DFT results

compound  system  functional  remark  log10 of the zero-point-energy-corrected forward reaction frequency in Hz (s⁻¹) at 125 °C  log10 of the zero-point-energy-corrected forward reaction frequency in Hz (s⁻¹) at 400 °C  common logarithm of the zero-point-corrected back-reaction rate in s⁻¹ at 125 °C  common logarithm of the zero-point-corrected back-reaction rate in s⁻¹ at 400 °C
C₃-back-bonded Si dangling bond near the polar-face interfaces of nitrided SiO₂ with 4H-SiC  0.7 Å into the 4H-SiC from interface 1, the Si face, (0001), of 4H-SiC against nitrided SiO2, total charge 0, reaction: Si-H + H2O → Si-OH + H2  r2SCAN + transition-state theory with a kT/h prefactor  one path at one site in one model; not checked against measurements  -4.3  3.0  -23.2  -8.2
ordinary near-interfacial Si-Si bond in atomistic model 2 of SiO₂ on a Si(001) substrate  1.9 Å into the Si from interface 1, total charge 0, reaction: Si-Si + H2 → Si-H + H-Si  r2SCAN+rVV10 + transition-state theory with a kT/h prefactor  one path at one site in one model; not checked against measurements  -10.0  -0.4  -9.3  0.0
near-interfacial Si DB (back bonds to 2 O and 1 Si) in the SiO₂/Si₀.₇₅Ge₀.₂₅(110) structure with Si₀.₇₅Ge₀.₂₅ constrained in-plane to the Si lattice  1.4 Å into the amorphous SiO2 from interface 1, total charge 0, reaction: Si• + HF → Si-F + H  r2SCAN+rVV10 + transition-state theory with a kT/h prefactor  one path at one site in one model; not checked against measurements  4.3  8.0  -10.2  -0.5